Calculations on a two-dimensional structure of FMnS<sub>5</sub> [P1, triclinic] (1 ML) with DFT-LDA yield a magnetic moment of 0.51 μB/atom.